{"compound": "(001) Sn6Ru4Gd surface", "space_group": "I-42m", "system": "d_slab = 9.8 Å", "method": "GGA-PBEsol", "density of states within about 0.2 eV of the Fermi level [states/eV per atom]": 0.684, "spin polarisation near the Fermi level [%]": -3.32, "largest spin moment on one atom [μB]": 6.984}
{"compound": "Fe3Pt2Ni3", "space_group": "Pmmm", "system": "neutral Fe vacancy (site 1 of 3), 32-atom cell, from the pure elements", "method": "r²SCAN", "formation energy [eV]": 1.60}
{"compound": "PdFr2H6", "space_group": "Fm-3m", "method": "HISS+SOC", "theoretical band gap [eV]": 4.67}
{"compound": "A15 V3Pt", "space_group": "Pm-3n", "system": "Bi substituting for V, 1 in 24", "method": "optB88-vdW", "remark": "doubtful: it includes the strain energy of another functional's geometry", "substitution energy [eV]": 2.38}